First-principles data

## amorphous Ga2O3, O atom (bonded to 3 Ga at 1.86 to 2.05 Å), defect-free, quenched sample 3
r²SCAN with semicore states results
remark: such values missed their lab check; a learned potential made the glass
¹⁷O NMR quadrupolar coupling parameter C_Q: 6.50 MHz

## LaGa2 (space group P6/mmm, No. 191), DFT-r2SCAN optimised crystal structure
r²SCAN + Boltzmann transport with a constant mean free path results
remark: this method missed its lab check; the lattice has imaginary phonons at 295 K in one or more functionals; a component's sign depends on the scattering that is assumed; the bands' parts of the mean Hall coefficient nearly cancel, so unequal scattering could change even its sign
ordinary R_H at 295 K (H ∥ a, low-field limit, negative if electron-like): 1.16 ×10⁻¹⁰ m³/C
normal Hall coefficient at 295 K in a weak magnetic field parallel to c (negative for n-type conduction): -1.16 ×10⁻¹⁰ m³/C
direction-averaged ordinary low-field Hall coefficient R_H at 295 K (negative for electrons): 0.386 ×10⁻¹⁰ m³/C

## zinc-blende GeSi (space group F-43m), Be on Si's site, ordered model, charge -2, no free-carrier scattering, 1e20 defects/cm³
PBEsol (partly with r²SCAN force constants) + T-matrix and Boltzmann transport results
remark: the same calculation in r2SCAN missed its lab check on dopants that give free carriers; the change in the bonds probably reaches beyond the atoms calculated; the real, disordered material conducts heat much less well
lattice thermal conductivity at room temperature with defect scattering from the mass difference only: 102 W m⁻¹ K⁻¹
κ_lat at room temperature with the defect modeled as a pure force-constant perturbation: 83.9 W m⁻¹ K⁻¹

## aqueous-phase hydrolysis of the Ge-O linkage by water in the GeCl2(OH)-OGeH3 cluster representing GeO2, +3 explicit H2O, pure H2O, associative
ωB97M-V/C-PCM//B3LYP-D4 results
remark: this method missed its lab check
free energy of the pre-reaction complex with respect to the isolated reactants at 25 °C: 17.8 kJ/mol
Gibbs energy of activation Δ‡G for TS1 measured from the isolated reactants (formation of the Ge-O bond, 25 °C): 28.7 kJ/mol
relative Gibbs energy of intermediate 1 (adduct, 25 °C, separated reactants = 0): 13.3 kJ/mol
G(TS2) − G(separated reactants) for H transfer at 25 °C: 24.8 kJ/mol
free energy of intermediate 2 (an adduct) with respect to the isolated reactants at 25 °C: 29.4 kJ/mol
Int3 adduct free energy vs. free reactants (25 °C): 15.3 kJ/mol

## nitrogen-on-oxygen substitutional defect in InGaZnO4 (amorphous), oxygen site, original nearest neighbors: Ga 1.91 Å, In 2.14 Å, In 2.26 Å, In 2.33 Å
HISS results
remark: a learned potential made the glass; not checked against measurements, and a related check on crystals missed; a single hole may be bound too weakly; one site in one model
U_eff: 0.66 eV

## an adlayer of NH on Ru(0001), 1.02 nm² cell
r²SCAN+rVV10//rev-vdW-DF2 results
mean energy of formation per adsorbate from NH3(g) and H2(g) at 1.0 per nm²: -0.86 eV
mean energy of formation per adsorbate from NH3(g) and H2(g) at 3.9 per nm²: -0.76 eV
mean energy of formation per adsorbate from NH3(g) and H2(g) at 5.9 per nm²: -0.60 eV
mean energy of formation per adsorbate from NH3(g) and H2(g) at 7.9 per nm²: -0.53 eV
mean energy of formation per adsorbate from NH3(g) and H2(g) at 9.8 per nm²: -0.45 eV
mean energy of formation per adsorbate from NH3(g) and H2(g) at 11.8 per nm²: -0.31 eV

## Hf2Si (space group I4/mcm, No. 140), off-stoichiometric, +0.2 at.% Hf
r²SCAN + transition-state theory with r²SCAN vibrations results
remark: this method missed its lab check on diffusion in compounds; a lower path may exist
activation energy for net-transport (non-tracer) diffusion of Si in the basal plane at 300 °C: 5.92 eV
log10 of the mass-transport (not tracer) diffusion coefficient of Si in cm²/s at 100 °C in the basal plane: -81.3
log10 of the mass-transport (not tracer) diffusion coefficient of Si in cm²/s at 300 °C in the basal plane: -53.4
log10 of the mass-transport (not tracer) diffusion coefficient of Si in cm²/s at 400 °C in the basal plane: -45.6
D_0 of Si for net transport (not tracer), ⟂ c: 0.05 cm²/s
activation volume of the non-tracer, net-transport diffusivity of Si within the ab plane: 0.77 atomic volumes

## bare Co(0001), reaction [C4H9S]* + Hf(NMe2)4 → NMe2* + [C4H9S]Hf(NMe2)3 (Hf(NMe2)4 = tetrakis(dimethylamido)hafnium) at a full inhibitor layer of butanethiol (bound by BuSH → C4H9S* + ½ H2; 6.1 per nm²), less one molecule per cell,, 1.47 nm² cell
r²SCAN+rVV10 results
remark: not checked against measurements; an inhibitor lifts off the surface, over an unknown barrier; from a constrained structure, not a true saddle
saddle-point energy relative to the isolated reactants: 3.19 eV
E_TS − E_IS, with the adsorbed state as initial state (IS): 3.81 eV

## interstitial O in amorphous In-Ga-Zn oxide (In:Ga:Zn = 1:2:1), at a site where it rests at charge 0 as a peroxide ion, with O bonded to In at 2.14 Å, In at 2.20 Å, and O bonded to Zn at 2.01 Å, Zn at 2.21 Å, In at 2.25 Å, Fermi level at the conduction band minimum, against ½O2
HSE06 (relaxed in HSE06) results
remark: a learned potential made the glass; not checked against measurements, and a related check on crystals missed; one site in one model
charged-state formation energy (q = 0): 0.55 eV
charged-state formation energy (q = -1): 0.40 eV
charged-state formation energy (q = -2): -1.04 eV

## TiSi2 (space group Fddd, No. 70), Vac_Ti migration, self-diffusion, lattice parameters a < b < c, rich limits from the elemental reference phases or the onset of spontaneous vacancy formation, neglecting other compounds
PBEsol on r²SCAN geometries results
remark: the same calculation in r2SCAN missed its lab check; an upper bound; diffusion in real samples may be far faster
activation energy of diffusion with equilibrium vacancies, Ti-rich: 8.00 eV
activation energy of diffusion with equilibrium vacancies, Si-rich: 5.99 eV

## B–H bond cleavage in adsorbed BH on Mo(321), leaving B* and H*
rev-vdW-DF2 results
B-H bond length in the transition state (breaking bond): 1.79 Å
ν‡ (magnitude of the imaginary frequency, fixed slab): 749 cm-1
net charge on the adsorbate at the saddle point (Bader partitioning): -0.94 e
E_ZPE(TS) − E_ZPE(IS): -0.07 eV

## transition state in the aqueous oxidation of the Ge-H bond of GeH2(SiH3)-H (a cluster model of SiGe) by HO2⁻, 3 further explicit waters, etchant at 1 mol/L, one-step oxidation; at this point: Ge-O forms, H-O forms, Ge-H breaks and O-O breaks
ωB97M-V/SMD//B3LYP-D4 results
remark: probably too high, as this functional overestimates saddles with a long O-O bond
Wiberg index of the scissile Ge–H bond to the leaving group: 0.61
q_IAO(central Ge): 0.23 e
charge of the departing H atom in the intrinsic atomic orbital basis: 0.08 e
Ge-O Wiberg bond order (forming bond): 0.19

## the reaction AlH3(N(CH3)3)* → AlH2(N(CH3)3)* + H* on Al-terminated RuAl(100) precovered with 1.9 tmm per nm², 1.07 nm² cell, tmm: trimethylenemethane
harmonic transition-state theory on optB88-vdW//rev-vdW-DF2 results
remark: the same calculation in rev-vdW-DF2 missed its lab check on clean surfaces' barriers; may be too fast, as any rise to the separated fragments isn't counted
log10 of the forward rate constant in s⁻¹ at 200 °C: 3.5
log10 of the forward rate constant in s⁻¹ at 300 °C: 5.2
log10 of the forward rate constant in s⁻¹ at 400 °C: 6.4
decadic logarithm of the reactive sticking coefficient at 300 °C in the absence of blocking by the layer: 0.0

## α-cristobalite SiO2(101) with 4.9 F per nm², reaction Si* + F* + Hhfac(g) → Si(hfac)* + HF(g) at a top Si atom (originally bonded to 3 O and 1 F), 1.63 nm² cell
RPBE//r²SCAN+rVV10 results
remark: not checked against measurements
energy of reaction for ligand uptake: 1.35 eV

## amorphous mixed oxide of indium, gallium and zinc in the atomic proportions 4:1:1, In atom (neighbours O at 2.11, 2.14, 2.16, 2.20, 2.22 and 2.40 Å; nearest metal In at 3.16 Å; 2.77 Å from the defect) at interstitial H (charge 0; as H on metal; nearest metals Zn at 1.7 Å, In at 2.7 Å, In at 2.7 Å, In at 2.8 Å and In at 3.0 Å)
DFT (r2SCAN) results
remark: a learned potential made the glass; this form is never the stable one in HSE06
site-projected s spin magnetisation (PAW sphere): -0.002 electrons
p-orbital spin population in the atom's PAW sphere: -0.002 electrons
local d spin magnetization in the PAW sphere: 0.001 electrons

## PtSi (space group Pnma), randomly placed Si vacancies, 12.0 per 100 lattice sites, or 24% of the Si sites
r²SCAN on PBEsol geometries results
remark: the perfect host distorts too; a cell changed shape, which a film might not allow
DOS at E_F: 0.29 states/(eV atom)

## NH2/NH3-terminated AlN(0001), with NH2 on 3/4 and NH3 on 1/4 of the topmost Al atoms, reaction N-H* + HfCp(NMe2)3 → N-Hf(NMe2)3* + CpH (HfCp(NMe2)3 = (cyclopentadienyl)tris(dimethylamido)hafnium), in-plane cell area 1.00 nm², pressure of the gas 10 Pa
transition-state theory on rev-vdW-DF2//r²SCAN+rVV10 results
remark: this method missed its lab check on sticking probabilities; a lower path may exist; the polar slab has an unscreened field; with estimated vibrations
base-10 logarithm of the unimolecular rate constant from the adsorbed state in s⁻¹ at 250 °C: -18.3

## vacant O site near the interface of (001)-oriented monoclinic HfO2 on amorphous SiO2, interface 1, depth 6.2 Å into a-SiO2, 2 silicon neighbors
hybrid DFT (HSE06) results
remark: one site in one model; a metastable level; this method missed its lab check
VBM-referenced vertical level of monoclinic HfO2, charge +1 to 0: 3.22 eV
relaxation energy after the vertical transition from charge +1 to 0: 2.08 eV
VBM-referenced vertical level of monoclinic HfO2, charge 0 to +1: 0.16 eV
relaxation energy after the vertical transition from charge 0 to +1: 0.99 eV
1D configuration coordinate offset ΔQ, charge states +1/0: 2.4 amu^½ Å

## amorphous In-Zn oxide (In:Zn = 5:1), O atom (bonded to 4 In at 2.14 to 2.32 Å), defect-free, quenched sample 1
LAK on r²SCAN geometries results
remark: such values missed their lab check; a learned potential made the glass
¹⁷O NMR quadrupolar coupling parameter C_Q: -1.74 MHz

## clean Ge(001)-(2×1), reaction SiH2Cl2(g) → SiHCl2* + H* (dissociative adsorption; SiHCl2 goes to the P atom and H to the Ge atom) at the two atoms of one dimer (bare Ge and bare P), surface supercell of 2.56 nm²
transition-state theory on r²SCAN+rVV10 results
remark: this method missed its lab check on barriers
lg(r/s⁻¹) per free surface site, gas → TS, 1 Torr, 300 °C: 0.9
lg(r/s⁻¹) per free surface site, gas → TS, 1 Torr, 400 °C: 0.9
lg(r/s⁻¹) per free surface site, gas → TS, 1 Torr, 500 °C: 0.9
log10(k/s⁻¹) from the adsorbed state at 300 °C: 8.0
log10(k/s⁻¹) from the adsorbed state at 400 °C: 8.5
log10(k/s⁻¹) from the adsorbed state at 500 °C: 8.9

## 4H-SiC, point defect W_i, total spin moment of 0 μB in the +4 charge state and 1 μB in the +3 charge state
HISS results
remark: an unsure charge correction
mass-weighted lattice relaxation ΔQ between the +4 and +3 charge states: 2.51 amu^½ Å
largest atom displacement on changing charge state, +4/+3: 0.16 Å

## gas-phase EI fragmentation pathway AlCl(OH) + e⁻ → [AlCl]⁺ + OH + 2e⁻
ωB97M-V//ωB97X-D3(BJ) results
remark: not checked against measurements
thermochemical threshold at 0 K: 12.49 eV

## slab model of the orthorhombic Pca21 ZrO2 (011) surface (free-standing, 8 cation layers), biaxially strained by +1.5%, bare surfaces, polar axis [001], surface polarity assigned as cut
r²SCAN+rVV10 results
remark: not checked against measurements; the film left that phase as it relaxed, and what it became depends on the search
cation interlayer distance d_7,8, counted from the positive polar face: 1.077 Å

## the reaction cyclo[CCHCH2CHCHCHCH2CH]* + O* → cyclo[CCCH2CHCHCHCH2CH]* + OH* on Rh(111)
RPBE//rev-vdW-DF2 results
activation barrier from reactants adsorbed at infinite separation: 1.36 eV